Relaxed structures from a DFT study of Mn at the Σ5 (001) twist grain boundary in bcc Mo

They can include metastable forms and reference structures, such as a clean host or a free molecule. Learned potentials proposed many of the starting structures, and made any amorphous part.

A slab (MnMo163, net moment 1.6 μB), relaxed in r2SCAN with the first 32 atoms held:
164
Lattice="9.9636 0 0 0 9.9636 0 0 0 38.3" pbc="T T F"
Mo 6.091 0.108 15.738
Mo 8.925 0.887 15.743
Mo 5.013 2.987 15.703
Mo 1.109 5.09 15.738
Mo 3.943 5.869 15.743
Mo 0.031 7.969 15.703
Mo 1.841 2.189 15.95
Mo 8.189 3.787 15.952
Mo 6.823 7.171 15.95
Mo 3.207 8.769 15.952
Mo 3.747 1.057 17.239
Mo 6.282 4.921 17.241
Mo 8.729 6.039 17.239
Mo 1.3 9.903 17.241
Mo 6.525 2.136 17.725
Mo 3.495 3.86 17.706
Mo 1.543 7.118 17.725
Mo 8.477 8.842 17.706
Mo 9.441 1.721 18.032
Mo 0.591 4.265 18.031
Mo 4.458 6.703 18.032
Mo 5.572 9.247 18.031
Mo 1.653 2.368 19.405
Mo 8.374 3.621 19.4
Mo 6.635 7.35 19.405
Mo 3.392 8.603 19.4
Mo 7.506 0.505 19.589
Mo 4.61 1.551 19.585
Mo 5.417 4.436 19.588
Mo 2.524 5.487 19.589
Mo 9.592 6.533 19.585
Mo 0.435 9.418 19.588
Mo 9.466 0.766 6.501
Mo 1.88 1.839 6.533
Mo 5.151 2.948 6.54
Mo 7.83 4.099 6.524
Mo 7.258 6.911 6.526
Mo 0.031 8.17 6.523
Mo 2.495 9.18 6.54
Mo 1.077 4.818 6.556
Mo 3.993 6.094 6.553
Mo 5.926 9.948 6.571
Mo 4.021 0.978 7.938
Mo 7.001 1.98 7.909
Mo 0.04 2.983 7.949
Mo 3.043 4.005 7.905
Mo 5.984 5.009 7.921
Mo 9.027 5.947 7.944
Mo 2.039 6.97 7.929
Mo 5 7.978 7.901
Mo 7.99 8.98 7.949
Mn 1.006 0.01 8.24
Mo 8.974 1.004 9.548
Mo 5.022 2.981 9.537
Mo 7.999 3.99 9.548
Mo 7.005 6.984 9.541
Mo 0.029 7.953 9.548
Mo 3.028 8.958 9.545
Mo 2.034 2.006 9.559
Mo 1.046 4.976 9.553
Mo 4.021 5.973 9.56
Mo 6.003 9.962 9.559
Mo 1.029 0.001 11.126
Mo 4.013 0.998 11.108
Mo 6.999 1.99 11.091
Mo 0.026 2.985 11.099
Mo 3.025 3.99 11.094
Mo 6.016 4.982 11.101
Mo 9.005 5.967 11.114
Mo 2.03 6.977 11.092
Mo 5.02 7.973 11.093
Mo 8.006 8.962 11.097
Mo 6.009 0.009 12.675
Mo 9.001 0.984 12.675
Mo 2.015 1.996 12.721
Mo 5.019 2.986 12.661
Mo 8.015 3.982 12.716
Mo 1.032 4.988 12.672
Mo 4.021 5.965 12.678
Mo 6.996 6.978 12.714
Mo 0.033 7.968 12.668
Mo 3.036 8.962 12.716
Mo 7.004 2.013 14.23
Mo 0.033 2.988 14.223
Mo 3.025 3.965 14.229
Mo 2.025 6.994 14.229
Mo 5.016 7.97 14.223
Mo 8.008 8.947 14.229
Mo 1.072 0.009 14.264
Mo 3.977 0.987 14.26
Mo 6.053 4.992 14.262
Mo 8.958 5.968 14.262
Mo 2.522 0.504 21.051
Mo 9.501 1.536 21.054
Mo 6.526 2.494 21.066
Mo 3.499 3.496 21.064
Mo 0.528 4.455 21.054
Mo 7.504 5.486 21.051
Mo 4.519 6.518 21.055
Mo 1.545 7.475 21.066
Mo 8.481 8.478 21.064
Mo 5.51 9.437 21.055
Mo 1.528 2.488 22.621
Mo 8.499 3.503 22.622
Mo 6.51 7.47 22.621
Mo 3.518 8.485 22.622
Mo 7.503 0.505 22.658
Mo 4.517 1.502 22.659
Mo 5.509 4.49 22.658
Mo 2.521 5.487 22.658
Mo 9.499 6.483 22.658
Mo 0.527 9.472 22.658
Mo 2.521 0.503 24.197
Mo 9.496 1.506 24.197
Mo 6.511 2.498 24.196
Mo 3.518 3.491 24.203
Mo 0.531 4.49 24.196
Mo 7.503 5.485 24.197
Mo 4.514 6.488 24.197
Mo 1.529 7.48 24.196
Mo 8.499 8.473 24.203
Mo 5.513 9.472 24.196
Mo 7.501 0.508 25.804
Mo 4.522 1.503 25.803
Mo 1.528 2.497 25.782
Mo 8.497 3.492 25.795
Mo 5.511 4.489 25.802
Mo 2.52 5.49 25.804
Mo 9.504 6.485 25.803
Mo 6.51 7.479 25.782
Mo 3.515 8.474 25.796
Mo 0.529 9.47 25.802
Mo 2.521 0.495 27.344
Mo 9.487 1.502 27.342
Mo 6.509 2.498 27.317
Mo 3.529 3.493 27.345
Mo 0.53 4.501 27.341
Mo 7.503 5.477 27.344
Mo 4.505 6.484 27.342
Mo 1.527 7.48 27.317
Mo 8.511 8.475 27.345
Mo 5.511 9.483 27.341
Mo 1.526 2.497 28.899
Mo 6.508 7.478 28.899
Mo 7.484 0.514 28.982
Mo 4.524 1.522 28.984
Mo 8.492 3.476 28.983
Mo 5.531 4.482 28.982
Mo 2.502 5.496 28.982
Mo 9.506 6.504 28.984
Mo 3.51 8.457 28.983
Mo 0.549 9.463 28.982
Mo 6.509 2.5 30.324
Mo 1.527 7.481 30.324
Mo 2.535 0.636 30.422
Mo 9.626 1.488 30.421
Mo 3.388 3.509 30.424
Mo 0.515 4.362 30.42
Mo 7.517 5.617 30.422
Mo 4.644 6.47 30.421
Mo 8.37 8.491 30.424
Mo 5.496 9.344 30.42
Mo 1.525 2.5 31.806
Mo 6.507 7.482 31.806

A slab (MnMo163, net moment 4.1 μB), relaxed in r2SCAN with the first 32 atoms held:
164
Lattice="9.9636 0 0 0 9.9636 0 0 0 38.3" pbc="T T F"
Mo 6.091 0.108 15.738
Mo 8.925 0.887 15.743
Mo 5.013 2.987 15.703
Mo 1.109 5.09 15.738
Mo 3.943 5.869 15.743
Mo 0.031 7.969 15.703
Mo 1.841 2.189 15.95
Mo 8.189 3.787 15.952
Mo 6.823 7.171 15.95
Mo 3.207 8.769 15.952
Mo 3.747 1.057 17.239
Mo 6.282 4.921 17.241
Mo 8.729 6.039 17.239
Mo 1.3 9.903 17.241
Mo 6.525 2.136 17.725
Mo 3.495 3.86 17.706
Mo 1.543 7.118 17.725
Mo 8.477 8.842 17.706
Mo 9.441 1.721 18.032
Mo 0.591 4.265 18.031
Mo 4.458 6.703 18.032
Mo 5.572 9.247 18.031
Mo 1.653 2.368 19.405
Mo 8.374 3.621 19.4
Mo 6.635 7.35 19.405
Mo 3.392 8.603 19.4
Mo 7.506 0.505 19.589
Mo 4.61 1.551 19.585
Mo 5.417 4.436 19.588
Mo 2.524 5.487 19.589
Mo 9.592 6.533 19.585
Mo 0.435 9.418 19.588
Mo 8.78 1.109 6.5
Mo 2.246 1.884 6.504
Mo 4.793 3.099 6.502
Mo 8.227 3.88 6.504
Mo 0.807 5.09 6.501
Mo 4.243 5.868 6.501
Mo 6.787 7.078 6.504
Mo 0.257 7.858 6.502
Mo 2.804 9.074 6.504
Mo 6.233 9.849 6.5
Mo 1.018 0.007 7.944
Mo 4.032 0.987 7.944
Mo 6.994 1.999 7.941
Mo 0.048 2.979 7.94
Mo 3.009 3.99 7.943
Mo 6.026 4.974 7.946
Mo 8.988 5.984 7.946
Mo 2.041 6.968 7.943
Mo 5.002 7.979 7.94
Mo 8.02 8.959 7.941
Mo 6.014 0.001 9.538
Mo 9 0.994 9.538
Mo 5.012 2.988 9.534
Mo 8.007 3.982 9.549
Mo 1.026 4.985 9.538
Mo 4.024 5.973 9.538
Mo 7.006 6.976 9.549
Mo 0.038 7.971 9.534
Mo 3.021 8.967 9.55
Mo 2.029 1.991 9.55
Mo 4.016 0.996 11.111
Mo 7.005 1.994 11.098
Mo 0.035 2.988 11.098
Mo 3.024 3.982 11.099
Mo 6.018 4.979 11.109
Mo 8.996 5.979 11.109
Mo 2.026 6.977 11.099
Mo 5.015 7.97 11.098
Mo 8.008 8.964 11.098
Mo 1.034 9.962 11.111
Mo 6.013 0.007 12.674
Mo 9 0.988 12.675
Mo 2.018 1.996 12.721
Mo 5.014 2.99 12.665
Mo 8.017 3.981 12.721
Mo 1.026 4.992 12.673
Mo 4.023 5.967 12.674
Mo 6.997 6.978 12.721
Mo 0.035 7.969 12.665
Mo 3.032 8.962 12.721
Mo 7.007 2.013 14.229
Mo 0.034 2.987 14.222
Mo 3.026 3.965 14.23
Mo 2.024 6.994 14.23
Mo 5.016 7.972 14.222
Mo 8.007 8.947 14.229
Mo 1.073 0.006 14.261
Mo 3.977 0.988 14.26
Mo 6.051 4.99 14.26
Mo 8.961 5.968 14.259
Mo 2.521 0.504 21.052
Mo 9.499 1.536 21.057
Mo 6.526 2.494 21.067
Mo 3.499 3.498 21.067
Mo 0.527 4.455 21.054
Mo 7.504 5.486 21.055
Mo 4.517 6.52 21.054
Mo 1.543 7.476 21.071
Mo 8.481 8.478 21.064
Mo 5.508 9.438 21.057
Mo 1.527 2.49 22.621
Mo 8.498 3.506 22.619
Mo 6.508 7.471 22.62
Mo 3.514 8.486 22.621
Mo 7.503 0.508 22.655
Mo 4.517 1.503 22.656
Mo 5.506 4.49 22.654
Mo 2.52 5.489 22.658
Mo 9.5 6.486 22.658
Mo 0.526 9.473 22.658
Mo 2.517 0.506 24.197
Mo 9.493 1.506 24.199
Mo 6.509 2.501 24.195
Mo 3.517 3.497 24.205
Mo 0.53 4.492 24.196
Mo 7.503 5.487 24.2
Mo 4.512 6.492 24.197
Mo 1.527 7.483 24.215
Mo 8.497 8.474 24.203
Mo 5.508 9.475 24.199
Mo 7.508 0.512 25.8
Mo 4.519 1.498 25.799
Mo 1.525 2.501 25.782
Mo 8.494 3.505 25.791
Mo 5.5 4.493 25.798
Mo 2.512 5.496 25.8
Mo 9.504 6.493 25.8
Mo 6.507 7.483 25.781
Mo 3.51 8.472 25.793
Mo 0.531 9.472 25.8
Mo 2.519 0.502 27.342
Mo 9.484 1.506 27.336
Mo 6.505 2.502 27.313
Mo 3.525 3.498 27.339
Mo 0.526 4.503 27.338
Mo 7.501 5.482 27.339
Mo 4.505 6.487 27.34
Mo 8.504 8.48 27.343
Mo 5.508 9.486 27.336
Mo 1.524 7.484 27.385
Mo 1.523 2.501 28.896
Mo 6.504 7.483 28.896
Mo 7.476 0.51 28.979
Mo 4.512 1.53 28.981
Mo 8.498 3.477 28.979
Mo 5.532 4.495 28.979
Mo 2.512 5.456 28.964
Mo 9.458 6.497 28.966
Mo 3.551 8.473 28.965
Mo 0.533 9.513 28.965
Mo 6.507 2.504 30.321
Mo 2.502 0.588 30.41
Mo 9.605 1.533 30.414
Mo 3.401 3.474 30.417
Mo 0.541 4.419 30.407
Mo 7.476 5.605 30.416
Mo 4.587 6.503 30.409
Mo 8.42 8.466 30.412
Mo 5.532 9.365 30.413
Mn 1.523 7.485 30.554
Mo 1.52 2.504 31.78
Mo 6.503 7.486 31.779
